Computed values

DD-r2SCANH run on tetragonal K2ZrI4Br2 in I4/m, #87 finished: calculated E_g (direct) = 4.030 eV
DD-r2SCANH run on monoclinic MgGaSiN3 in Cc, #9 finished: calculated E_g (direct) = 5.816 eV, median ħω of optical transitions = 10.98 eV